Simulation summary

We ran HSE06 hybrid DFT on Zr₂PtGa₂ (P4/mbm) and found that its near-Fermi-level density of states (DOS, window half-width ≈ 0.4 eV) is 0.270 states/eV per atom.
When a neutral C interstitial in Ti₂PdIn (P4/mmm) (32-atom cell) is calculated with r2SCAN meta-GGA, the maximum displacement of a host atom from its unrelaxed position is 0.141 Å.
We ran HSE06 hybrid DFT on a neutral Zn-site vacancy (next to 4 Pd and 4 Zn) in TiPdZn₂ (F4̄3m) (32-atom cell) and found that its near-Fermi-level density of states (DOS, window half-width ≈ 0.4 eV) is 0.408 states/eV per atom.
When a Na-for-Ca substitution in MgZn2-type CaCd₂ (1 in 12) is calculated with r2SCAN+SOC (remark: doubtful: it includes the strain energy of another functional's geometry), the substitution energy is 0.67 eV.
When Ni₃InAl₂(110) surface (P4/mmm) (4.1 Å film) is calculated with r2SCAN+rVV10, the near-Fermi-level density of states (DOS, window half-width ≈ 0.2 eV) is 0.749 states/eV per atom.
We ran r2SCAN meta-GGA on a Hf-for-Sr substitution (12-fold site) in Sr₆ZnIn (C2/m) (1 in 24) and found that its substitution energy is 3.05 eV.
When rubidium hexafluoroscandate (Fm3̄m) is calculated with HSE06 hybrid DFT, the E_f is -3.41 eV atom⁻¹.
We ran DFT (PBEsol) on Y₃Mn₂Ge₇ (Cmmm) and found that its E_f is -0.58 eV atom⁻¹.
We ran r2SCAN+D3(BJ) on a P-for-S substitution (next to 2 Hf and 1 V) in Hf₂ZrVS₈ (P2/m) (1 in 16) and found that its near-Fermi-level density of states (DOS, window half-width ≈ 0.4 eV) is 0.152 states/eV per atom, its DOS spin polarization near E_F is 50.15 %, its net μ_spin per cell is 1.004 μ_B and its maximum atom-resolved spin moment is 1.135 μ_B.
When Hf₂Ta₆Si₃Ge (C2) is calculated with r2SCAN meta-GGA, the near-Fermi-level density of states (DOS, window half-width ≈ 0.4 eV) is 0.519 states/eV per atom and the ΔH_mix relative to HfTa₃Si₂ (Fmm2) and HfTa₃Ge₂ (Fmm2) is 0.636 meV/atom.
We ran HSE06 hybrid DFT on a S-for-O substitution in 3R-copper indium oxide (3.12% S) and found that its cell parameter a is 3.327 Å, its c-axis length is 17.47 Å, its mean dopant–nearest-neighbour distance is 2.012 Å and its per-atom volume change ΔV/V_0 is 1.742 %.
We ran HSE06 hybrid DFT on Hf₅Te₄(101) surface (I4/m) (14.1 Å film) and found that its near-Fermi-level density of states (DOS, window half-width ≈ 0.2 eV) is 0.456 states/eV per atom.
We ran DFT-LDA on a neutral Ag-site vacancy in Rb₂AgAsS₄ (P1̄) (32-atom cell, from the pure elements) (remark: doubtful: it includes the strain energy of another functional's geometry) and found that its formation enthalpy is 1.17 eV.
When NaCuC₂(110) surface (P4/mmm) (15.8 Å film) is calculated with HSE06 hybrid DFT, the ionisation energy is 5.99 eV.
We ran DFT (PBEsol) on a neutral Ir-site vacancy in Hf₂TaIr (P4/mmm) (32-atom cell) and found that its near-Fermi-level density of states (DOS, window half-width ≈ 0.4 eV) is 0.876 states/eV per atom.
When Cd₄ZnSSe₄(112̄0) surface (R3m) (6.3 Å film) is calculated with DFT-LDA, the ionisation energy is 5.81 eV.